Computed values

Crystal, Symmetry, System, Functional, Remark, Result
Si3H, -, "2D form, chlorine replacing the outermost hydrogen", PBEsol, -, IP 5.4 eV
Ga4TeSe2S, P3m1, -, PET-OMat-S+D3(BJ) (machine-learned potential), -, elastic stiffness c44 10.12 GPa
orthorhombic MgSiAs2O8, Amm2, "neutral As vacancy (site 1 of 2), 24-atom host supercell", PBEsol, -, calculated widest band gap in the vicinity of the Fermi level 0.975 eV; calculated HOMO-LUMO energy gap ΔEHL 0.000 eV
IrPtCo2Ni4Si8, Cm, -, PW91, -, density of states within about 0.4 eV of the Fermi energy 0.330 states/eV per atom; enthalpy of mixing ΔH_mix from the Pm end members IrCoNi2Si4 and PtCoNi2Si4 -0.916 meV per atom
NbSnS4, P2/m, -, PBE+D3(BJ), -, average layer spacing d_avg 5.602 Å
C40 TaGe2, -, "(0001) surface plane, d_slab = 11.2 Å", PBE, -, work function φ 4.3 eV
monoclinic calcium vanadium oxide (CaV2O6), C2/m, "(110) surface plane, d_slab = 13.7 Å", PBEsol, -, IP 7.4 eV
rhombohedral Co4SiGe3, R3, biaxial ε∥ = -1% in (0001) ∥ {111}_cubic, r2SCAN, -, calculated HOMO-LUMO energy gap ΔEHL 0.000 eV
monoclinic Pb3Se2Te, C2/c, "(010) surface plane, d_slab = 6.6 Å", PBEsol, -, calculated band-gap energy 0.0 eV
rhombohedral Au-Ag compound AuAg, R-3m, "(10-10) surface plane, d_slab = 6.8 Å", WC, -, density of states within about 0.2 eV of the Fermi energy 0.336 states/eV per atom
Hf2ZrMoPb2, Immm, "(001) surface, 22.7 Å film", r2SCAN+SOC, doubtful: it includes the strain energy of another functional's geometry, specific surface energy 0.6 J/m2
hexagonal Ca3Ag3P2As, P-62m, -, PBEsol+D3(BJ), doubtful: it includes the strain energy of another functional's geometry, ΔEf -0.8 eV/atom